C₂H₆ClN₃OS (P2₁/c)
functional: r²SCAN+rVV10
hole mass (along b): 1.7 m_e
hole mass (along a): 2.5 m_e

Li5 Mn6 O12 (P1)
functional: r²SCAN+U shifted to the HSE06 gap
refractive index at long wavelengths: 2.11
electronic permittivity: 4.45
refractive index at 589 nm: 2.19
birefringence at long wavelengths: 0.382
birefringence at 589 nm: 0.439
Abbe number: 16

CaLaInAl (F-43m)
functional: r2SCAN
electrons per atom (filled shells, La 5d): 2.4
band centre from the Fermi level (filled shells, La 5d): -2.08 eV
electrons per atom (filled shells, La 4f): 0.2
band centre from the Fermi level (filled shells, La 4f): -0.84 eV
electrons per atom (filled shells, In 5s): 1.3
band centre from the Fermi level (filled shells, In 5s): -5.49 eV

As2 Ga2 Sc5 (Cmce)
functional: r2SCAN
net moment: 0.10 μB/atom

Au1 In2 Zn1 (Amm2)
functional: r2SCAN
interband ε2 (0.5 eV): 67
interband ε2 (0.75 eV): 55
interband ε2 (1 eV): 51
interband ε2 (1.25 eV): 50
interband ε2 (1.5 eV): 38
interband ε2 (2 eV): 21

La1 Ni1 Rh1 Si2 (I4̄m2)
functional: r2SCAN
permittivity at 633 nm (ε1): 2.9
permittivity at 633 nm (ε2): 12

As1 Na1 S4 Yb1 (Ama2)
functional: r2SCAN
energy of formation: -1.08 eV/atom

Y3In (P63/mmc)
functional: r2SCAN
bulk modulus: 51 GPa